{"compound": "GeSi2", "space_group": "Pmna", "system": "(001) surface, 8.3 Å film, hydrogen-capped", "method": "sX-LDA", "calculated smallest direct gap [eV]": 1.536}
{"compound": "LiSb3O4Cl2 (110) surface", "space_group": "Amm2", "system": "5.6 Å thick film", "method": "HSE", "remark": "doubtful: the cell's symmetry or starting geometry may have kept it from a lower structure", "calculated smallest direct gap [eV]": 3.145}
{"compound": "CsKZn2As2", "space_group": "P-3m1", "system": "(11-20) surface, 6.3 Å film", "method": "HSE", "calculated smallest direct gap [eV]": 1.542}
{"compound": "Li2PbO3", "system": "(010) film, about 14 Å thick, with Cr for the outermost Pb", "method": "HISS+SOC", "calculated smallest direct gap [eV]": 2.915}
{"compound": "Na5Cl4Br (110) surface", "space_group": "C2/m", "system": "15.1 Å thick film", "method": "HSE", "calculated smallest direct gap [eV]": 5.567}
{"compound": "Zr4S5SeTe2", "space_group": "Pm", "system": "atomically thin sheet, 2-layer", "method": "r2SCAN+D3(BJ)", "calculated smallest direct gap [eV]": 0.296}
{"compound": "SrTiF6", "space_group": "R-3m", "method": "HISS", "calculated smallest direct gap [eV]": 7.835, "hole mass (harmonic mean over directions) [m_e]": 2.655}
{"compound": "Pb4SSe3", "space_group": "C2/m", "system": "(010) surface, 6.4 Å film", "method": "HISS", "remark": "doubtful", "calculated smallest direct gap [eV]": 0.911}